Computed values

When Zn_2 on α-cristobalite SiO₂(101) with 4.9 F/nm² (lowest form found, unreacted with the surface) is calculated with rev-vdW-DF2 (remark: the same calculation in r2SCAN+rVV10 missed its lab check), the energy gain per atom on clustering of isolated adatoms (positive if clustering is favorable) is 0.00 eV, the ΔE for detaching one adatom to infinite separation on the surface is 0.00 eV, the formation energy per atom relative to the bulk metal is 0.99 eV and the Eb/n relative to isolated gas-phase atoms (positive = bound) is 0.12 eV. When Ni_2 on Si(111) terminated with 1 ML CH₃, counted as one CH₃ per top Si atom (lowest form found, unreacted with the surface) is calculated with DFT-PBEsol (remark: the same calculation in r2SCAN+rVV10 missed its lab check; an atom lies within the surface; may include a change of the surface itself; the lowest form lies wholly beneath the top layer; a much lower form may have been missed; the flat form isn't level), the energy gain per atom on clustering of isolated adatoms (positive if clustering is favorable) is 0.05 eV, the ΔE for detaching one adatom to infinite separation on the surface is 0.09 eV, the formation energy per atom relative to the bulk metal is 0.45 eV and the Eb/n relative to isolated gas-phase atoms (positive = bound) is 5.01 eV.